Simulation summary

| formula | space group | theory | remark | result | observed |
|---|---|---|---|---|---|
| Al<sub>3</sub>MoZr<sub>4</sub> | I4/mmm, #139 | r2SCAN meta-GGA | - | ρ(300 K) 73.0 uOhm cm | - |
| Cr<sub>3</sub>TiN<sub>4</sub> | Pm-3m, #221 | AM05 | not the ground state | magnetic moment per atom 0.94 Bohr magnetons per atom | - |
| PdPtSc<sub>2</sub> | P4/mmm, #123 | DFT (PBEsol) | - | compression modulus 137 GPa | - |
| ScZrSi2As2 | P4mm | HISS | - | lowest zone-center optical phonon frequency (negative if imaginary) 73.63 cm-1 | - |
| AgYO<sub>2</sub> | C2/m, #12 | r2SCAN+D3(BJ)-ATM | - | electron effective mass 0.62 m_0 | - |
| GaP | Cmc2<sub>1</sub>, #36 | r2SCAN meta-GGA | - | Debye temperature from elastic constants 454.3 K | GaP (zincblende, F-43m): Debye temperature 460 K (0 K) |
| Bi<sub>2</sub>ScSbS<sub>6</sub> | P1, #1 | DFT-LDA | doubtful | directionally averaged hole effective mass (harmonic mean) 0.852 m_0 | - |
| AlHf<sub>4</sub>SiC<sub>2</sub> | P-6m2, #187 | MACE-MPA-0 (machine-learned potential) | - | C<sub>44</sub> 109.8 GPa; Hill-averaged Poisson ratio 0.236; polycrystalline P-wave velocity 5.214 km/s; transverse elastic wave velocity in the polycrystal 3.064 km/s; Debye temperature from elastic constants 400.4 K | - |